Sn4H6Cl10Si4 in P-1 | HSE06+D3 | theoretical minimum direct band gap 4.268 eV
monoclinic Al3BGaP5 in Cm, -1% uniaxial strain along [001] | DFT-HSE06 | cell length a 19.52 Å | cell length b 3.718 Å | c-axis lattice parameter 5.255 Å | D_calc 2.859 g/cc | average nearest-neighbor distance 2.208 Å | shortest B nearest-neighbour distance 1.982 Å
monoclinic S2Se3TeZn6 in Pm | DFT-r2SCAN | average volume per atom 23 Å³ per atom
AlBPSb in Pm | DFT-r2SCAN (remark: doubtful: the k-mesh, or the interpolation on it, may be too coarse) | density of states within about 0.2 eV of the Fermi energy 0.089 states/eV per atom
orthorhombic IrPSi in Pmn21 | DFT-PBEsol | theoretical band-gap energy 0.0 eV
hexagonal Mg4Nb2Se9 in P63/m | DFT-r2SCAN | directionally averaged hole effective mass (harmonic mean) 0.447 m0
hexagonal boron phosphide (BP) in P63/mmc, +1.5% biaxial strain in the (0001) plane, other dimensions held | r2SCAN+rVV10 | directionally averaged hole effective mass (harmonic mean) 0.379 m0 | total energy per atom referenced to zero strain 11.45 meV per atom | average in-plane normal stress (+ tensile, − compressive) 6.851 GPa
monoclinic lead titanium oxide (PbTiO3) in P21/m | DFT-r2SCAN | cell length a 6.208 Å | cell length b 3.846 Å | c-axis lattice parameter 6.684 Å | D_calc 6.569 g/cc | average nearest-neighbor distance 1.920 Å | cell angle beta (conventional cell) 106.2 degrees; vs experiment: PbTiO3 (tetragonal, P4mm): density = 7.94 g/cm³ (calculated from crystal structure)